Calculated properties

Calculations on Ti4GaC2Bi in No. 187 with r2SCAN yield a Fermi-level density of states g(E_F) in the presence of SOC of 0.39 per eV per atom.

With r2SCAN, we obtain for Sc3MnIr4 in No. 123 a DOS(E_F) of 0.33 per eV per atom.

Calculations on RbTl2PbBr5 in No. 71 with r²SCAN shifted to the HSE06 gap+SOC yield a computed offset of the absorption onset above the band gap of 0.00 eV, a direct absorption onset at α = 10 μm⁻¹ of 2.73 eV, an α_direct at λ = 589 nm of 0.00 per μm and an ideal PCE at 0.5 μm absorber thickness (direct transitions only) of 15.0 %.

Calculations on SrCa2Au in No. 62 with r2SCAN yield a Sr magnetic moment of 0.04 μB.

With r2SCAN, we obtain for Pt3Cu2In in No. 65 a mean Bader atomic volume of platinum of 18.0 Å³, a mean Bader atomic volume of copper of 10.4 Å³ and a mean Bader atomic volume of indium of 13.5 Å³.

With r2SCAN, we obtain for Mg2RuGe2 in No. 12 a CIE L* of 74, an a* of 1, a CIELAB b* (+ yellow, − blue) of 0.00 and a CIELAB chroma of 1.

With r²SCAN+rVV10, we obtain for Nb3VSe8 in No. 166 a C11 of 120 GPa, a C12 of 20.7 GPa, a C13 of 12.8 GPa, a C33 of 46.4 GPa, a C44 of 7.5 GPa and a C14 of 0.0 GPa.

Calculations on SrMnO4 in P21/c with r²SCAN+U yield an average net Bader charge per Sr atom of 1.70 e, an average net Bader charge per Mn atom of 2.03 e and an average net Bader charge per O atom of -0.93 e.

Calculations on Ag4Al3 in No. 2 with r2SCAN yield a DOS(E_F) of 0.23 per eV per atom.

With r2SCAN, we obtain for ordered HfSb0.5As0.5 in No. 160 a compression modulus of 120 GPa.

Calculations on TiVCu4Al2 in No. 123 with r2SCAN yield a DOS(E_F) of 0.45 per eV per atom.

With r2SCAN, we obtain for MnFePt4Ga2 in P4/mmm a first-neighbor distance r(Fe–Pt) of 2.70 Å, a first-neighbor distance r(Pt–Ga) of 2.70 Å and a first-neighbor distance r(Mn–Pt) of 2.71 Å.

With r2SCAN, we obtain for Co4Ni15Zn in No. 123 a mean Bader atomic volume of cobalt of 10.3 Å³, a mean Bader atomic volume of nickel of 10.8 Å³ and a mean Bader atomic volume of zinc of 10.4 Å³.

Calculations on Mg2SnBi in P4/mmm with r²SCAN+rVV10 yield a wavelength at the reflectance minimum of 540 nm and a dip reflectance of 53 %.

Calculations on CsCd2VCl8 in No. 2 with HSE06 yield a computed smallest direct gap of 2.96 eV.

Calculations on RbCu2TeSe in No. 107 with r2SCAN yield a computed band gap in the presence of spin-orbit coupling of 0.00 eV.

With r2SCAN, we obtain for Mg2AlVO6 in R3 an energy above the convex hull of 113 meV per atom, an energy of cohesion of 5.74 eV atom⁻¹ and a density of 3.91 g/cm3.

With r2SCAN, we obtain for ordered LaGa1.5Al1.5 in No. 6 a shortest Al–Al bond length of 2.71 Å, a first-neighbor distance r(Ga–Al) of 2.72 Å and a first-neighbor distance r(La–Ga) of 3.18 Å.

With r²SCAN+rVV10, we obtain for Sr4PbCl10 in No. 87 a m_e* (DOS) of 4.8 m₀, a conduction band effective density of states N_c at 300 K of 2.6e+20 cm⁻³, an energy separation to the next conduction band of 0.00 eV, a hole effective mass of 2.9 m₀, a hole DOS mass m_dh of 4.5 m₀ and an effective DOS N_v (T = 300 K) of 2.4e+20 cm⁻³.

With r2SCAN, we obtain for Ti2AlSn in No. 119 a real part of the dielectric constant at a wavelength of 633 nm of 2.1 and an ε_2 at 633 nm of 20.

With r2SCAN, we obtain for SrCuAlGe2 in No. 119 a worst-axis resistivity scaling figure of merit ρ_0 × λ of 27.7 ×10⁻¹⁶ Ω m².

With r2SCAN, we obtain for Sc3Hf2Co2 in C2/m a C44 of 35.7 GPa, a C55 of 36.1 GPa, a C66 of 54.1 GPa, a C15 of -4.7 GPa, a C25 of 0.6 GPa and a C35 of -4.1 GPa.

With r2SCAN, we obtain for ScZrTi2Bi2 in No. 107 a Fermi-level density of states g(E_F) in the presence of SOC of 0.52 per eV per atom.

Calculations on PbBiInO6 in No. 102 with r2SCAN yield a formation enthalpy of -1.19 eV atom⁻¹.

With r2SCAN, we obtain for Ni4AgIn in No. 216 an average net Bader charge per Ni atom of -0.16 e, an average net Bader charge per Ag atom of -0.04 e and an average net Bader charge per In atom of 0.70 e.

Calculations on CaMg2Au8 in No. 12 with r2SCAN yield a G-modulus of 28.7 GPa, a modulus of elasticity of 79.0 GPa, a Poisson ratio of 0.37, a density of 13.8 g/cm3, a hydrostatic bulk modulus of 104 GPa and a universal anisotropy index (5G_V/G_R + K_V/K_R − 6) of 0.65.

Calculations on Li2CaNpBr8 in No. 2 with r²SCAN+rVV10 shifted to the HSE06 gap yield a direct absorption onset at α = 1 μm⁻¹ of 3.06 eV, a computed offset of the absorption onset above the band gap of 0.20 eV, a direct absorption onset at α = 10 μm⁻¹ of 4.44 eV, an α_direct at λ = 589 nm of 0.00 per μm and an ideal PCE at 0.5 μm absorber thickness (direct transitions only) of 3.9 %.

With r2SCAN, we obtain for NaIn(IO3)4 in No. 14 a r2SCAN gap without SOC of 3.66 eV.

Calculations on Sc2ZnAs in No. 38 with r2SCAN yield a real part of the dielectric constant at a wavelength of 633 nm of 5.8 and an ε_2 at 633 nm of 8.6.

Calculations on C28H34N4 in P-1 with r²SCAN+rVV10 yield an electron band mass of 6.40 m₀.

Calculations on Li2PaTaO6 in No. 14 with r²SCAN shifted to the HSE06 gap yield a RI at 589 nm (vibration direction 6° from a) of 2.08, an index of refraction at 589 nm almost perpendicular to the ab-plane of 2.09 and an index of refraction along b at a wavelength of 589 nm of 2.11.

Calculations on Sr3Pd2Au in No. 65 with r2SCAN yield a volume of 26.2 A^3/atom.